Computed values

With r²SCAN, we obtain for a Ga atom (bonded to 4 O; 3.56 Å from the defect) at an O vacancy (charge 0; the missing O was bonded to 4 Ga; nearest metals Ga at 2.0 Å, Ga at 2.1 Å, Ga at 2.3 Å, Ga at 2.3 Å and Ga at 3.1 Å) in amorphous Ga2O3 (a-Ga2O3) (remark: such values missed their lab check; a learned potential made the glass) a C_Q(⁷¹Ga) of 23.9 MHz and a ηQ of 0.35.
With rev-vdW-DF2, we obtain for CC(O)CHCO* → OCCHCO* + C* on Rh(100) (remark: this method missed its lab check) an activation energy from the adsorbed reactant of 0.80 eV.
Calculations on the removal of one surface atom as HfF4(g) on fluorinated (001) surface of monoclinic HfO2, with 7.6 bridging F per nm², after adsorbing 7.6 HF per nm² (surface unit cell of 1.05 nm²) with RPBE//r²SCAN+rVV10 (remark: not checked against measurements; a rebuilt layer, which a real surface needn't reach; an upper bound; the starting surface has a lower form) yield a ΔE_rem (minimum over sites found, any ligands supplied by the surface) of 1.35 eV.
With r²SCAN+rVV10, we obtain for the reaction Al-O + H2 → Al-H + H-O of one molecule with one Al-O bond in non-crystalline Zr2Al2O7 (at a representative 1.83 Å Al–O bond, with the attacked Al coordinated by 5 O, and the leaving O by 2 Al and 1 Zr at 105° and 152° to that bond) (remark: this method missed its lab check on reaction energies; a learned potential made the glass; other bonds change too; the search is unsure in glasses with a metal) an energy of the product minus that of the free molecule plus the empty glass of 1.50 eV.
With HSE06 on r²SCAN geometries, we obtain for the metal atom (of those within 4 Å) whose 1s level changes most at an O vacancy (charge +2) in In-Ga-Zn oxide (amorphous, 5:1:6 metal atomic ratio) (remark: such values missed their lab check, which had only other elements; a learned potential made the glass; some sites aren't minima in HSE06; some sites include a lasting rearrangement of the glass) an unsigned ¹¹⁵In QCC (C_Q), avg. of 14 In sites of 307 MHz, a minimum magnitude of the ¹¹⁵In quadrupolar coupling constant C_Q over 14 In sites of 78 MHz, a largest ¹¹⁵In NMR quadrupolar coupling magnitude C_Q among 14 sites where the atom in question is indium of 626 MHz, a 1σ width of the distribution of indium-115 quadrupolar coupling (C_Q) magnitudes over 14 In sites of 135 MHz, a mean absolute ¹¹⁵In NQCC (C_Q) for the 7 sites with 4 O in the first coordination shell of 356 MHz and a mean absolute ¹¹⁵In NQCC (C_Q) for the 6 sites with 5 O in the first coordination shell of 256 MHz.
Calculations on an O atom (bonded to 4 Zn; 3.46 Å from the defect) at an O vacancy (charge +2; the missing O was bonded to 4 Zn; nearest metals Zn at 2.0 Å, Zn at 2.1 Å, Zn at 2.3 Å, Zn at 2.5 Å and Zn at 3.3 Å) in a-In-Zn-O (cation ratio In:Zn = 1:5) with r²SCAN (remark: not checked against measurements; a learned potential made the glass; includes a lasting rearrangement of the glass; without the cell's charged background, about 0.2 eV higher per unit of positive charge; with the core hole its sign may differ) yield an initial-state O 1s core-level binding energy shift relative to the O average in the defect-free film of -0.36 eV and an initial-state ΔBE(O 1s) vs. the same atom without the defect of 0.09 eV.
With r²SCAN+rVV10//rev-vdW-DF2, we obtain for the reaction Ir(EtCp)(chd)* → Ir(EtCp)* + chd* on Ir(111) precovered with 5.6 NH per nm² (1.61 nm² cell, chd: 1,3-cyclohexadiene) (remark: the same calculation in rev-vdW-DF2 missed its lab check on clean surfaces' barriers; the layer rearranges into a lower form than its reference; the surface itself rearranges; counts from the reactant's rearranged layer; the top may be too high, as its layer is in a higher form than the reactant's; the search may have missed a lower arrangement of the layer; DFT didn't follow the whole path) an activation energy from the adsorbed reactant of 2.42 eV.
Calculations on Cr_Sn in rutile O2Sn (P4_2/mnm) (charge -1, spin 3/2, about D2h symmetry, nucleus: Sn with 6 O at 2.03 to 2.09 Å, 3.68 Å from the atom with the most spin, mean of 4 alike) with DD-PBE0 on HSE06 geometries (remark: the isotropic part lacks core polarization) yield a ¹¹⁹Sn isotropic hyperfine parameter of -23.9 MHz and an anisotropic ¹¹⁹Sn hyperfine coupling constant b (A∥ = a + 2b) of -0.94 MHz.
With r²SCAN with HSE06 band edges, we obtain for Re on Ti's site in rutile TiO2 (P42/mnm) (with the pure elements as reservoirs) (remark: not checked against measurements) a formation energy with the Fermi level at midgap of 3.73 eV and a favored charge state for the Fermi level at the gap center of 3 e.
With r²SCAN, we obtain for (111) cleavage of cubic BP (F-43m) (cleaved between atomic layers 1.96 Å apart, one surface B-terminated and the other P-terminated) (remark: not checked against measurements; may depend on the slab's thickness) a Griffith work of fracture after relaxation in a 1×1 in-plane cell (both fracture surfaces together) of 5.00 J m⁻², a sum of the unrelaxed surface energies of the two cleavage faces (γ1 + γ2) of 5.68 J m⁻² and a rigid W_sep per broken bond of 3.15 eV.
With HSE06-D3//r²SCAN+rVV10, we obtain for W(NtBu)2(NMe2)2 adsorbed on bare Si0.5Ge0.5(100), with buckled dimers (p(2×2)) (molecular adsorbate, areal density 0.41 nm⁻²) (remark: the same calculation in r2SCAN+rVV10 missed its lab check; partly dissociated, with a bond stretched by over 18%; one random arrangement of the alloy) an electronic adsorption energy ΔE_ads, exothermic negative of -3.43 eV.
Calculations on cubic Al-Sc compound Al3Sc (Pm-3m) (L1₂ structure, uniaxial deformation normal to (111) with the transverse lattice parameters held fixed) with r²SCAN yield an E_strain at tensile strain ε = 1.2% of 1.6 meV per atom, an E_strain at tensile strain ε = 3% of 9.2 meV per atom, an E_strain at tensile strain ε = 6% of 33.7 meV per atom, an E_strain at tensile strain ε = 9% of 69.2 meV per atom, an E_strain at tensile strain ε = 12% of 112.8 meV per atom and an E_strain at tensile strain ε = 15% of 161.6 meV per atom.